At the transition-state theory on r²SCAN+rVV10 level, (benzene)(1,3-cyclohexadiene)ruthenium adsorbed on a full inhibitor layer of (dimethylamino)trimethylsilane (bound by SiMe3(NMe2) + H* → SiC3H9* + C2H7N; 2.8 per nm²) on amorphous SiO2 surface with an OH density of 4.1 nm⁻² (at a gas pressure of 10 Pa, in a 1.45 nm² simulation cell) (remark: not checked against measurements; one patch of a glass that a learned potential made; the slab has a lower form; with estimated vibrations) shows a log10 of the equilibrium fractional coverage by the intact molecule at 250 °C, ignoring reactions of -8.7.